{"compound": "bare tetragonal SrTiO3(001), TiO2-ended", "system": "ordered monolayer of the amine C6H7N (R-NH2 → RNH2*, R = phenyl)", "method": "r²SCAN+rVV10 on rev-vdW-DF2 geometries", "remark": "this kind of calculation missed its lab check; at one density or more, not every molecule is bonded to the surface", "surface coverage that minimizes the energy per molecule (out of 2.2, 3.3 and 4.95) [molecules/nm²]": 3.30}
{"compound": "bare m-ZrO₂(001) surface", "system": "ordered monolayer of the sulfonic acid C4H10O3S (R-SO3H → RSO3* + H*, R = butyl, H* on a surface anion)", "method": "rev-vdW-DF2", "remark": "this kind of calculation missed its lab check; at one density or more, includes a rearrangement of the surface", "surface coverage giving the lowest energy per molecule, out of 2.48 and 3.73 [molecules/nm²]": 2.48}
{"compound": "adsorbate-free rutile-type SnO₂(110)", "system": "ordered monolayer of the thiol C6H6S (R-SH → RS* + H*, R = phenyl, H* on a surface anion)", "method": "rev-vdW-DF2", "remark": "this kind of calculation missed its lab check; sensitive to the slab's thickness", "surface coverage that minimizes the energy per molecule (out of 2.33, 3.11 and 4.66) [molecules/nm²]": 2.33}
{"compound": "hydroxylated α-phase Al₂O₃ (1-102) bearing 4.1/nm² terminal OH and 4.1/nm² bridging OH", "system": "ordered monolayer of the aminosilane C12H29NSi (O-H* + R-SiMe2(NMe2) → O-SiMe2R* + HNMe2, R = octyl)", "method": "optB88-vdW on rev-vdW-DF2 geometries", "remark": "this kind of calculation missed its lab check", "surface coverage giving the lowest energy per molecule, out of 2.05 and 2.74 [molecules/nm²]": 2.05}
{"compound": "bare Ir(111) surface", "system": "ordered monolayer of the alcohol C4H10O (R-OH → RO* + ½ H2, R = butyl)", "method": "optB88-vdW on rev-vdW-DF2 geometries", "remark": "this kind of calculation missed its lab check", "surface coverage that minimizes the energy per molecule (out of 3.93, 4.49 and 5.24) [molecules/nm²]": 5.24}
{"compound": "bare RuAl(110)", "system": "ordered monolayer of the phosphonic acid C8H19O3P (R-PO(OH)2 → RPO3H* + ½ H2, R = octyl)", "method": "rev-vdW-DF2", "remark": "this kind of calculation missed its lab check; r2SCAN+rVV10's magnetism here may be an artefact", "surface coverage giving the lowest energy per molecule, out of 3.19 and 3.99 [molecules/nm²]": 3.19}
{"compound": "bare Au(111) surface", "system": "ordered monolayer of the alcohol C18H38O (R-OH → RO* + ½ H2, R = octadecyl)", "method": "BEEF-vdW on rev-vdW-DF2 geometries", "remark": "this kind of calculation missed its lab check; without the herringbone reconstruction", "surface coverage that minimizes the energy per molecule (out of 3.92, 4.58 and 5.49) [molecules/nm²]": 4.58}
{"compound": "bare WC(0001), ending in W", "system": "ordered monolayer of the phosphonic acid C6H7O3P (R-PO(OH)2 → RPO3H* + ½ H2, R = phenyl)", "method": "BEEF-vdW on rev-vdW-DF2 geometries", "remark": "this kind of calculation missed its lab check", "surface coverage that minimizes the energy per molecule (out of 3.42, 3.9 and 4.55) [molecules/nm²]": 4.55}
{"compound": "bare Cu(110) surface", "system": "ordered monolayer of the carboxylic acid C11H5F17O2 (R-COOH → RCOO* + ½ H2, R = 1H,1H,2H,2H-perfluorodecyl)", "method": "r²SCAN+rVV10 on rev-vdW-DF2 geometries", "remark": "this kind of calculation missed its lab check", "surface coverage that minimizes the energy per molecule (out of 2.79, 3.19 and 3.72) [molecules/nm²]": 2.79}
{"compound": "uncoated TiC(100) substrate", "system": "ordered monolayer of the phosphonic acid C4H11O3P (R-PO(OH)2 → RPO3H* + ½ H2, R = butyl)", "method": "BEEF-vdW on rev-vdW-DF2 geometries", "remark": "this kind of calculation missed its lab check", "surface coverage that minimizes the energy per molecule (out of 3.06, 3.57 and 4.29) [molecules/nm²]": 3.06}
{"compound": "uncoated AlN(10-10) substrate", "system": "ordered monolayer of the phosphonic acid C11H23O3P (R-PO(OH)2 → RPO3H* + H*, R = undec-10-enyl, H* on a surface anion)", "method": "r²SCAN+rVV10 on rev-vdW-DF2 geometries", "remark": "this kind of calculation missed its lab check; at one density or more, protons moved, so the layer isn't quite the equation's product; at one density or more, the molecules pull a cation off the surface, and may etch it", "surface coverage that minimizes the energy per molecule (out of 2.59, 3.24 and 4.32) [molecules/nm²]": 3.24}
{"compound": "uncoated beta-Ga₂O₃(010)", "system": "ordered monolayer of the phosphonic acid C6H7O3P (R-PO(OH)2 → RPO3H* + H*, R = phenyl, H* on a surface anion)", "method": "BEEF-vdW on rev-vdW-DF2 geometries", "remark": "this kind of calculation missed its lab check; at one density or more, protons moved, so the layer isn't quite the equation's product; at one density or more, includes a rearrangement of the surface", "surface coverage that minimizes the energy per molecule (out of 1.46, 2.91 and 4.37) [molecules/nm²]": 1.46}
{"compound": "uncoated NiAl(110) substrate", "system": "ordered monolayer of the phosphonic acid C8H19O3P (R-PO(OH)2 → RPO3* + H2, R = octyl)", "method": "rev-vdW-DF2", "remark": "this kind of calculation missed its lab check; at one density or more, the molecules pull a cation off the surface, and may etch it", "surface coverage giving the lowest energy per molecule, out of 3.46 and 4.33 [molecules/nm²]": 3.46}
{"compound": "4H-SiC(0001), with one OH on each top Si atom", "system": "ordered monolayer of the aminosilane C16H21NSi (O-H* + R-SiMe2(NMe2) → O-SiMe2R* + HNMe2, R = biphenyl-4-yl)", "method": "rev-vdW-DF2", "remark": "this kind of calculation missed its lab check; on the hexagonally stacked one of this polytype's two terraces; at one density or more, the reference surface relaxed to a lower form", "surface coverage that minimizes the energy per molecule (out of 2.04, 2.44 and 3.05) [molecules/nm²]": 2.04}
{"compound": "bare Ni(111)", "system": "ordered monolayer of the sulfonic acid C12H26O3S (R-SO3H → RSO3* + ½ H2, R = dodecyl)", "method": "optB88-vdW on rev-vdW-DF2 geometries", "remark": "this kind of calculation missed its lab check", "surface coverage that minimizes the energy per molecule (out of 3.21, 3.85 and 4.81) [molecules/nm²]": 4.81}
{"compound": "pristine Ta-terminated θ-TaN (0001) surface", "system": "ordered monolayer of the phosphonic acid C12H27O3P (R-PO(OH)2 → RPO3H* + ½ H2, R = dodecyl)", "method": "optB88-vdW on rev-vdW-DF2 geometries", "remark": "this kind of calculation missed its lab check; at one density or more, a head's P has sunk onto the metal, so it's no plain phosphonate; at one density or more, a packing with broken molecules is lower, so the layer may not last; at one density or more, a proton has passed between the heads, so the equation gives their average form; at one density or more, a packing that reacted further is lower, so the layer may not last", "surface coverage that minimizes the energy per molecule (out of 3.36, 3.84 and 4.48) [molecules/nm²]": 3.84}